Simulation summary

| Formula | Symmetry | Case | Functional | Result | measured |
|---|---|---|---|---|---|
| LaPtAu | Pmma | - | r²SCAN | volumetric mass density 12.88 g/cc; signed distance to the hull of all other phases (positive above) 23 meV atom⁻¹; cohesion energy 5.35 eV/atom; DOS(EF) 0.40 per eV per atom | - |
| Zr₂TiSi₂(201) surface | P4/mbm | - | r²SCAN | work function 4.14 eV | - |
| MgAl₂O₄ | Imma | - | r²SCAN | volumetric mass density 3.60 g/cc; signed distance to the hull of all other phases (positive above) 31 meV atom⁻¹; cohesion energy 6.12 eV/atom | MgAl2O4 (Fd-3m): cohesive energy = 6.101 eV per atom; MgAl2O4 (spinel): density = 3.6 g/cm³ (polycrystal, true density of electrofused product, pores excluded) |
| spinel ZnFe2O4 | Fd-3m | (310) surface | r2SCAN+U | γ_surf 1.44 J m-2 | - |